Computed values

| Crystal | Space group | System | Functional | Calculated direct gap Eg,dir [eV] |
|---|---|---|---|---|
| HfSn2S2Se4 | C2/m | isolated sheet, 1 ML | HISS+SOC | 1.890 |
| InGa2As3 | C2221 | (110) surface, 16.5 Å film | HISS | 1.743 |